Computed values

| formula | system | method | result |
|---|---|---|---|
| 2H-Si | H interstitial (Hᵢ) | the study of a defect (r²SCAN, against HSE06's band edges) | mid-gap defect formation energy in the most favourable chemical-potential limit 2.26 eV |
| β-HfNBr | - | DFT (r2SCAN) | elastic shear modulus 19 GPa; Young's modulus E 50 GPa |